First-principles data

Q: What does r²SCAN give for Rb3B2V3O12 (P31m, No. 157)?
A: The magnetic moment per atom is 0.00 μB per atom.

Task: estimate the GGA-PBEsol result for Co5Pd3 (Pm) (+0.5% biaxial strain in the (100) plane).
Answer: magnetic moment per atom 1.20 μB per atom

Q: What does r²SCAN give for a sheet of V2S3Se (+2% biaxial strain in its plane)?
A: The magnetic moment per atom is 0.33 μB per atom.

Q: What does GGA-PBE give for W3VS7Se (P3m1) (+1% biaxial strain in the (0001) plane)?
A: The magnetic moment per atom is 0.07 μB per atom.

Q: What does GGA-PBEsol give for CdMnSeTe (Cm, No. 8) (-1.5% biaxial strain in the (001) plane, other dimensions held)?
A: The magnetic moment per atom is 1.25 μB per atom.

Q: What does WC give for fcc Ni?
A: The magnetic moment per atom is 0.66 μB per atom.
Experiment gives it a saturation moment per atom of 0.6 μB (fcc).

Q: What does r2SCAN+rVV10 give for AuCrTe2 (P-3m1)?
A: The magnetic moment per atom is 0.81 μB per atom.

Task: estimate the GGA-PBE result for RuCoPdNi (Pmmm, No. 47) (-1.5% biaxial strain in the (001) plane).
Answer: magnetic moment per atom 1.00 μB per atom

Task: estimate the PBE+U result for EuLa2Te4 (I-42d, No. 122).
Answer: magnetic moment per atom 1.00 μB per atom

Q: What does GGA-PBE give for TiAg (Pm-3m) (on the lattice of LuAg)?
A: The magnetic moment per atom is 0.65 μB per atom.

Q: What does DFT-LDA give for TiNb2TaO8 (Pm, No. 6)?
A: The magnetic moment per atom is 0.00 μB per atom.

Task: estimate the LAK result for Co3Pd (Imm2) (spins ferromagnetic).
Answer: magnetic moment per atom 1.50 μB per atom

Task: estimate the HSEsol result for cubic perovskite SrVO3 (spins ferromagnetic) (remark: doubtful).
Answer: magnetic moment per atom 0.20 μB per atom

Task: estimate the PBE+U result for YMn7O12 (Im-3).
Answer: magnetic moment per atom 1.40 μB per atom

Task: estimate the HSE result for PbMnCl6 (Pmma) (on the lattice of PbTiCl6).
Answer: magnetic moment per atom 0.50 μB per atom

Task: estimate the GGA-PBEsol result for MnFe2CoNi8 (Pmm2, No. 25) (-0.8% biaxial strain in the (010) plane).
Answer: magnetic moment per atom 1.30 μB per atom